Simulation summary

crystal, space group, theory, shear modulus [GPa], Young's modulus [GPa]
O15 Ra5 Ta4, P-3m1, r2SCAN, 60, 154
S16 Se16 Ti1 Y15, C2, r2SCAN, 31, 78
Ga1 La3 O6, Cmc2₁, r2SCAN, 47, 125
Gd1 Rh1 Te1, F-43m, r²SCAN+rVV10, 47, 124